Computed values

At the GGA-PBEsol level, a (112̄0)-oriented surface of CaCd₂As₂ (P3̄m1) (8.7 Å film) shows a calculated band gap of 0.42 eV. At the HSE03 level, an ultrathin sheet of Al₅GaSe₆ shows a calculated band gap of 2.57 eV.